{"formula": "Co3Ni3P2As4", "sg": "Cm", "case": "+1.6% biaxial strain in the (010) plane", "xc": "PBEsol", "density of states within about 0.4 eV of the Fermi energy [states/eV per atom]": 0.481, "elastic strain energy [meV/atom]": 4.382, "mean biaxial stress (tension positive) [GPa]": 3.406}
{"formula": "Ag3 In1 O2", "sg": "Pmma", "xc": "PBE", "density of states within about 0.4 eV of the Fermi energy [states/eV per atom]": 0.170}
{"formula": "Hf1 O8 Ti2 W1", "sg": "Pm", "case": "-0.5% (001) biaxial strain", "xc": "PBEsol", "remark": "doubtful", "density of states within about 0.4 eV of the Fermi energy [states/eV per atom]": 0.412}
{"formula": "Hf1 N7 Ti6", "sg": "I4/mmm", "xc": "LAK", "density of states within about 0.4 eV of the Fermi energy [states/eV per atom]": 0.406}
{"formula": "Co5 Hg1 O6", "sg": "P3m1", "case": "8 GPa", "xc": "r2SCAN", "density of states within about 0.4 eV of the Fermi energy [states/eV per atom]": 0.388, "spin polarization ratio near the Fermi energy [%]": -52.21, "largest atomic spin magnetic moment [μ_B]": 2.618}
{"formula": "C1 Li4 O1 Te6", "sg": "P-62m", "xc": "PBEsol+D3", "remark": "doubtful", "density of states within about 0.4 eV of the Fermi energy [states/eV per atom]": 0.411}
{"formula": "Ag2 Cu8 Ta1 Y1", "sg": "R3m", "xc": "PBE", "density of states within about 0.4 eV of the Fermi energy [states/eV per atom]": 0.451}
{"formula": "Na1 O9 Sb3", "sg": "P6/mmm", "case": "biaxially strained by +2% in the (0001) plane, cell otherwise fixed", "xc": "LDA", "remark": "doubtful", "density of states within about 0.4 eV of the Fermi energy [states/eV per atom]": 0.531}
{"formula": "Nb2WRuO8", "sg": "Pmmm", "xc": "PBE", "density of states within about 0.4 eV of the Fermi energy [states/eV per atom]": 0.430}
{"formula": "TaB2", "sg": "P63/mmc", "case": "on the lattice of WB2", "xc": "PBE", "density of states within about 0.4 eV of the Fermi energy [states/eV per atom]": 0.107}
{"formula": "Bi1 Ge1 Sb1 Te4", "sg": "C2/m", "case": "-0.8% (001) biaxial strain", "xc": "RPBE", "remark": "doubtful: the average over energy may be far from the value at the Fermi level itself, and can even change the other way", "density of states within about 0.4 eV of the Fermi energy [states/eV per atom]": 0.430}
{"formula": "HfMo5CN5", "sg": "P3m1", "case": "-1.5% biaxial strain in the (11-20) plane", "xc": "r2SCAN", "density of states within about 0.4 eV of the Fermi energy [states/eV per atom]": 0.388, "elastic strain energy [meV/atom]": 10.64, "mean biaxial stress (tension positive) [GPa]": -11.22}
{"formula": "Al5 Cu3 Hg1 Mn3", "sg": "P4mm", "xc": "PBEsol", "density of states within about 0.4 eV of the Fermi energy [states/eV per atom]": 0.499, "spin polarization ratio near the Fermi energy [%]": -26.50, "largest atomic spin magnetic moment [μ_B]": 2.678}
{"formula": "N2 Ru1 Ta1", "sg": "P-6", "xc": "PBEsol", "density of states within about 0.4 eV of the Fermi energy [states/eV per atom]": 0.638}
{"formula": "Mo3 Nb1 S8", "sg": "Imm2", "case": "+1% (001) biaxial strain", "xc": "PBE", "remark": "doubtful", "density of states within about 0.4 eV of the Fermi energy [states/eV per atom]": 0.238}
{"formula": "S3 Sn1 Te1 Zr1", "sg": "P3m1", "case": "-0.5% (0001) biaxial strain", "xc": "PBE+D3(BJ)", "density of states within about 0.4 eV of the Fermi energy [states/eV per atom]": 0.248, "elastic strain energy [meV/atom]": 0.546, "mean biaxial stress (tension positive) [GPa]": -0.517}
{"formula": "C1 Cr1 N1 Ti1", "sg": "Cm", "xc": "PBEsol", "density of states within about 0.4 eV of the Fermi energy [states/eV per atom]": 0.396, "largest atomic spin magnetic moment [μ_B]": 1.493}
{"formula": "Co1 Fe7 Ni6", "sg": "P4/mmm", "case": "ε_[001] = +2.4%, uniaxial", "xc": "LDA (VWN)", "density of states within about 0.4 eV of the Fermi energy [states/eV per atom]": 1.108, "spin polarization ratio near the Fermi energy [%]": -7.84, "largest atomic spin magnetic moment [μ_B]": 2.419}
{"formula": "Mo3 Nb1 S4 Se4", "sg": "P3m1", "case": "biaxially strained by +4.5% in the (0001) plane, cell otherwise fixed", "xc": "GFN1-xTB (tight binding)", "remark": "doubtful: it relaxed to a cell whose proportions differ from the given one's by over 8%", "density of states within about 0.4 eV of the Fermi energy [states/eV per atom]": 0.327, "elastic strain energy [meV/atom]": 34.49, "mean biaxial stress (tension positive) [GPa]": 6.118}
{"formula": "TiTaSi", "sg": "Pnma", "xc": "AM05", "density of states within about 0.4 eV of the Fermi energy [states/eV per atom]": 0.571}
{"formula": "Hf1 Ni3", "sg": "R-3m", "xc": "r2SCAN+rVV10", "density of states within about 0.4 eV of the Fermi energy [states/eV per atom]": 0.251}
{"formula": "CaMn2P2", "sg": "P-3m1", "case": "spins alternating (11-20) planes", "xc": "r2SCAN", "density of states within about 0.4 eV of the Fermi energy [states/eV per atom]": 0.260, "largest atomic spin magnetic moment [μ_B]": 3.269}
{"formula": "ordered Sn0.75Si0.75Ge0.5C", "sg": "P3m1", "xc": "LDA", "remark": "doubtful: the average over energy may be far from the value at the Fermi level itself, and can even change the other way", "density of states within about 0.4 eV of the Fermi energy [states/eV per atom]": 0.154}
{"formula": "Cu5 Sn2 Te7", "sg": "C2", "case": "ε_[001] = -1%, uniaxial", "xc": "PBEsol", "density of states within about 0.4 eV of the Fermi energy [states/eV per atom]": 0.269, "elastic strain energy [meV/atom]": 0.305, "uniaxial tensile stress (negative in compression) [GPa]": -0.405}